Calculated properties

When the AgCd2AlSe4 (100) surface (space group No. 121) (9.0 Å thick film) is calculated with LDA (remark: doubtful: it includes the strain energy of another functional's geometry), the surface energy is 0.7 J m-2.
We ran r²SCAN on a neutral rhodium antisite on the calcium site (RhCa) in Ca2Rh6B (space group No. 225) (simulation box of 36 atoms) and found that its mean density of states in a window of roughly ±0.4 eV centred on EF is 0.805 states/eV per atom.
When a (001) slab of europium(III) vanadate (EuVO4) (approximately 11 Å thick, with S on the outermost O sites) is calculated with GGA-PBEsol, the mean density of states in a window of roughly ±0.2 eV centred on EF is 1.688 states/eV per atom, the near-EF spin polarization is 95.63 % and the maximum site-projected spin moment is 6.401 μB.
When the ZnHfN2 (11-20) surface (space group No. 156) (8.1 Å thick film) is calculated with HSE, the conduction band minimum below the vacuum level is 1.8 eV.
When nickel substituting for copper (NiCu) in Hf4CuZn (space group No. 123) (substitution level 1/4) is calculated with r²SCAN, the mean density of states in a window of roughly ±0.4 eV centred on EF is 0.596 states/eV per atom.
When PdNi2Sn4 (space group No. 166) is calculated with GGA-PBEsol, the E_form is -0.3 eV per atom.
When bromine substituting for tellurium (BrTe) (site 2 of 2) in Cd5ZnS4Te2 (space group No. 156) (substitution level 1/8) is calculated with r²SCAN, the substitutional energy is 0.0 eV.
We ran BEEF-vdW on the (10-11) surface of Rh4Co (space group R-3m) (9.2 Å film) and found that its net magnetization is 0.5 μB/atom.
We ran r²SCAN on a neutral vacancy on the zinc sublattice (VZn) in ordered Mg0.5Zn0.5S (space group No. 122) (pure-element reservoirs, 32-atom supercell) and found that its energy of formation is 5.0 eV.
We ran GGA-PBEsol on the ZrRhAu (100) surface (space group No. 107) (8.5 Å thick film) and found that its workfunction is 4.0 eV.
When Hf2Zr2Ta3NbSn4 (space group No. 5) is calculated with r²SCAN, the E_form is -0.4 eV per atom.
When antimony substituting for silicon (SbSi) in FeAl3Si2 (space group No. 60) (substitution level 1/8) is calculated with HLE17, the mean density of states in a window of roughly ±0.4 eV centred on EF is 0.234 states/eV per atom.
When MgHgZn4Te6 (space group No. 8) is calculated with HSE, the E_form is -0.6 eV per atom.
We ran GGA-PBEsol on the Fe3CoNi3 (11-20) surface (space group No. 160) (4.9 Å thick film) and found that its surface energy is 2.7 J m-2.
We ran rev-vdW-DF2 on Sr3Zn11 (space group Immm) and found that its mean density of states in a window of roughly ±0.4 eV centred on EF is 0.414 states/eV per atom.
When the (010) surface of ZnBi2O4 (space group C2/m) (5.1 Å film) is calculated with HSE, the conduction band minimum below the vacuum level is 2.8 eV.
We ran r²SCAN+D3(BJ) on an atomically thin sheet of gallium(I) chloride (GaCl) (space group No. 12) (3L) and found that its mean distance to the closest neighbouring atom is 2.400 angstrom, its vertical distance between the top and bottom atoms is 14.41 angstrom and its mean layer spacing is 5.518 angstrom.
We ran PET-OMat-S (machine-learned potential) on a neutral vacancy on the germanium sublattice (VGe) in Ni5GeSi (space group No. 123) (pure-element reservoirs, 28-atom supercell) and found that its energy of formation is 3.2 eV.
We ran GGA-PBEsol on a neutral vacancy on the ruthenium sublattice (VRu) (next to 4 Co, 4 Ru and 4 Ta) in Ta2Ru3Co3 (space group No. 99) (pure-element reservoirs, 32-atom supercell) and found that its energy of formation is 2.4 eV.
When a neutral Nb-on-Ta antisite in TaNbRu5Co (space group P4/mmm) (32-atom cell) is calculated with r²SCAN, the average outward displacement of the defect's nearest neighbors is 0.002 angstrom and the max. displacement of host atoms is 0.005 angstrom.
We ran GGA-PBEsol on ScCuOS (space group R-3m) and found that its lowest zone-centre optic mode frequency (negative when imaginary) is 105.2 cm^-1.
We ran rVV10 on lead substituting for germanium (PbGe) in Ti2Ge (space group No. 139) (substitution level 1/10) (remark: doubtful: it includes the strain energy of another functional's geometry) and found that its substitutional energy is 1.9 eV.
When Pt substituting for Rh in SrRhZnIn (space group R3m) (1 in 8) is calculated with HISS, the mean density of states in a window of roughly ±0.4 eV centred on EF is 0.435 states/eV per atom.
When BiAs5Sb2Se4Te8 (space group No. 6) is calculated with r²SCAN+D3(BJ), the atomic volume is 29 A^3/atom.